Calculated properties

rev-vdW-DF2 run on SiH₂Cl₂ adsorbate on a Sc/Si-terminated ScSi(010) slab (bulk axes c < a < b) (remark: some starts fell apart, so it may be short-lived) finished: shortest Cl-Sc distance (adsorbate Cl, surface Sc) = 2.46 Å, shortest Si-Sc distance (adsorbate Si, surface Sc) = 2.96 Å, maximum Cl-Si bond length within the adsorbate = 2.50 Å, Si-H bond length of the adsorbed species = 1.50 Å